Computed values

[r2SCAN meta-GGA] ScRuAs (Ima2): D(EF) = 0.34 per eV per atom